Calculated properties

CdZnTe2 [P3m1], (11-20) surface, 8.8 Å film | r2SCAN | surface energy per unit area 0.2 J/m2
(001)-oriented LaTiGe2 surface [#63], 8.3 Å thick film | r2SCAN (remark: doubtful: it includes the strain energy of another functional's geometry) | surface energy per unit area 1.4 J/m2
Ba2AlSb [Amm2], (010) surface, 10.5 Å film | PBE+D3 (remark: doubtful: it includes the strain energy of another functional's geometry) | surface energy per unit area 0.7 J/m2
Al3P2As [I-4m2], (100) surface, 5.9 Å film | PBE | surface energy per unit area 0.9 J/m2
CuPt-ordered Ga2PAs [R3m], (11-20) surface, 8.0 Å film | LDA (remark: doubtful: it includes the strain energy of another functional's geometry) | surface energy per unit area 0.9 J/m2
(0001)-oriented TaGeSi surface [#153], 8.9 Å thick film | PBE | surface energy per unit area 2.0 J/m2
SiO2 [Pna21], (100) surface, 5.1 Å film | non-SCC DFTB (tight binding) | surface energy per unit area 0.9 J/m2 [experiment: SiO2 (amorphous): mean surface energy = 0.259 J/m² (296 K, heat of solution)]
(010)-oriented niobium pentoxide surface [#59], 12.9 Å thick film | r2SCAN | surface energy per unit area 0.8 J/m2
Sr2ZrTiO6 [I4/m], (100) surface, 8.4 Å film | PBE (remark: doubtful: it includes the strain energy of another functional's geometry) | surface energy per unit area 1.0 J/m2
(0001)-oriented C40 tantalum digermanide surface, 11.2 Å thick film | PET-MAD-S 1.6 (machine-learned potential) | surface energy per unit area 1.7 J/m2
delafossite CuGaO2 [R-3m], (11-20) surface, 4.5 Å film | r2SCAN+D4 | surface energy per unit area 1.5 J/m2
CoCrSi2 [P21], (001) surface, 4.6 Å film | MACE-MPA-0 (machine-learned potential) | surface energy per unit area 2.1 J/m2